| formula | functional | result |
|---|---|---|
| H_Se in free-standing monolayer InSe | HSE06 | stable charge state at midgap Fermi level 1 e; highest thermodynamically stable charge state 1 e; lowest accessible stable charge state q -1 e |
| substitutional defect Mo_Se in an unsupported 2H-MoSe2 sheet one monolayer thick | rev-vdW-DF2 | stable charge state at midgap Fermi level 0.00 e |